{"compound": "Pd2Te3", "space_group": "R-3", "system": "(11-20) surface, 10.6 Å film", "method": "HSE06 hybrid DFT", "theoretical band gap [eV]": 0.00}
{"compound": "Ba2MgBi2", "space_group": "Cmc21", "system": "(110) surface, 19.2 Å film", "method": "rev-vdW-DF2", "theoretical band gap [eV]": 0.48}
{"compound": "LaZnSi", "space_group": "P63/mmc", "system": "(11-20) surface, 6.3 Å film", "method": "r2SCAN meta-GGA", "work function [eV]": 3.67}
{"compound": "NbW4Mo", "space_group": "C2/m", "method": "r2SCAN meta-GGA", "lattice constant a [Å]": 9.549, "lattice constant b [Å]": 4.507, "lattice constant c [Å]": 5.505, "density [g/cm³]": 15.85, "mean distance to the nearest neighbour [Å]": 2.747, "β of the conventional cell [°]": 125.2}
{"compound": "CdCsLiO₂", "space_group": "No. 12", "method": "DFT (PBEsol)", "bulk modulus [GPa]": 48}
{"compound": "CoGeMg(100)", "space_group": "No. 129", "system": "film 9.6 angstroms in thickness", "method": "HSE06 hybrid DFT", "work function [eV]": 4.23}
{"compound": "Ba₂InMgSr₄", "space_group": "No. 99", "method": "DFT (PBEsol)", "theoretical band gap [eV]": 0.00}
{"compound": "Zr2GaN", "space_group": "P63/mmc", "system": "Pb substituting for Zr, 1 in 16", "method": "r2SCAN meta-GGA", "substitution energy [eV]": 3.69}
{"compound": "Bi₇PbRu₄", "space_group": "No. 8", "method": "HISS", "theoretical band gap [eV]": 0.00}
{"compound": "black orthorhombic caesium lead triiodide(010)", "system": "film 9.5 angstroms in thickness", "method": "DFT (PBEsol)", "surface energy [J/m2]": 0.17}
{"compound": "Ti2MoFe", "space_group": "P4/mmm", "method": "HSE06 hybrid DFT", "theoretical band gap [eV]": 0.00}
{"compound": "CoSiZr(100)", "space_group": "No. 62", "system": "film 6.4 angstroms in thickness", "method": "DFT (PBEsol)", "density of states within about 0.2 eV of the Fermi level [states/eV per atom]": 0.779}
{"compound": "Bi4S5Se", "space_group": "C2/m", "method": "HSE12s", "theoretical band gap [eV]": 1.01}
{"compound": "AsCuZn(0001)", "space_group": "No. 164", "system": "film 7.2 angstroms in thickness", "method": "DFT (PBEsol)", "work function [eV]": 5.11}
{"compound": "Fe₃Ni₂PdPt", "space_group": "No. 2", "method": "MACE-MPA-0 (machine-learned potential)", "volume [Å³/atom]": 13.0}
{"compound": "CdMgO₄Zn₂(100)", "space_group": "No. 119", "system": "film 6.6 angstroms in thickness", "method": "r2SCAN meta-GGA", "theoretical band gap [eV]": 1.07}
{"compound": "Ba2InTe4", "space_group": "P21/m", "system": "(001) surface, 9.3 Å film", "method": "HSE06 hybrid DFT", "remark": "doubtful: it includes the strain energy of another functional's geometry", "surface energy [J/m2]": 0.23}
{"compound": "RhCo", "space_group": "P4mm", "method": "PET-OMat-S (machine-learned potential)", "shear modulus (Hill average) [GPa]": 112.3, "Young's modulus (Hill average) [GPa]": 265.3, "elastic constant C11 [GPa]": 298.5, "elastic constant C12 [GPa]": 9.61, "elastic constant C13 [GPa]": 99.27, "elastic constant C33 [GPa]": 236.7}
{"compound": "Pt₄SSe₅Te₂", "space_group": "No. 6", "system": "neutral Pt vacancy (next to 1 S, 3 Se and 2 Te), 24-atom supercell, referenced to the pure elements", "method": "DFT-LDA", "remark": "doubtful: it includes the strain energy of another functional's geometry", "defect formation energy [eV]": 2.80}
{"compound": "Al₄C₅Ta₂", "space_group": "No. 12", "system": "neutral C vacancy (next to 3 Al and 3 Ta), 33-atom supercell, referenced to the pure elements", "method": "HSE06 hybrid DFT", "remark": "doubtful: it includes the strain energy of another functional's geometry", "defect formation energy [eV]": 1.21}
{"compound": "BaGa₂Ge₂", "space_group": "No. 164", "method": "DFT (PBEsol)", "energy of formation [eV/atom]": -0.35}
{"compound": "PuSi", "space_group": "Pnma", "method": "r2SCAN meta-GGA", "density of states within about 0.4 eV of the Fermi level [states/eV per atom]": 1.155, "spin polarisation near the Fermi level [%]": 73.16, "largest spin moment on one atom [μB]": 5.087}
{"compound": "RhCu2Zn5", "space_group": "C2/m", "system": "neutral Rh-on-Zn antisite (next to 4 Rh and 8 Zn), 32-atom cell, from the pure elements", "method": "DFT (PBEsol)", "remark": "doubtful", "defect formation energy [eV]": -0.15}
{"compound": "FrRuF6", "space_group": "R-3m", "system": "(11-20) surface, 4.1 Å film", "method": "HSE06 hybrid DFT", "ionization energy [eV]": 9.24}